[GFN1-xTB (tight binding)] Si2CGe in P3m1, no. 156: atomic volume = 16.6 Å³/atom
[PBE+U] Mn2Cs6O7 in P21/c, no. 14: atomic volume = 24.8 Å³/atom
[GGA-PBEsol] AlCo in P213, no. 198, +1% axial strain in the [001] direction: atomic volume = 11.8 Å³/atom
[MACE-MPA-0 (machine-learned potential)] Ge2BiSb3Te8 in Cm, -0.8% uniaxial strain along [100]: atomic volume = 34.1 Å³/atom
[MACE-MPA-0 (machine-learned potential)] RuZrSr2O6 in I4/m, no. 87: atomic volume = 13.5 Å³/atom
[GGA-PBE] Ti2Si3C3Sn2 in R3m, no. 160: atomic volume = 15.9 Å³/atom
[GGA-PBEsol] Ga6InP2Sb5 in R3m, no. 160: atomic volume = 26.9 Å³/atom
[GGA-PBE] Y2CdP2Br2 in R3m, +1.5% biaxial strain in the (0001) plane: atomic volume = 30.5 Å³/atom
[PET-OMat-S (machine-learned potential)] InHf3N4 in Pm-3m, no. 221: atomic volume = 12.1 Å³/atom
[PET-OMat-S+D3(BJ) (machine-learned potential)] Zn4MgO5 in I-4m2, no. 119, under 2.5 GPa: atomic volume = 11.9 Å³/atom
[GGA-PBEsol] Nb4TaZrN6 in C2/m, no. 12, biaxially strained by +2% in the (100) plane: atomic volume = 10.9 Å³/atom
[DFT-LDA] GaAlN2 in Pmc21: atomic volume = 10.7 Å³/atom
[SevenNet-l3i5+D3(BJ) (machine-learned potential)] Si2COS in Cc, -1.6% uniaxial strain along [010]: atomic volume = 15.5 Å³/atom
[PBE+U] Co3Fe2AgO8 in R3m, no. 160: atomic volume = 10.5 Å³/atom
[GGA-PBEsol] W3GeSi5 in Cm, no. 8: atomic volume = 13.7 Å³/atom
[AM05] TiZrPb2O6 in I4mm, no. 107: atomic volume = 13.5 Å³/atom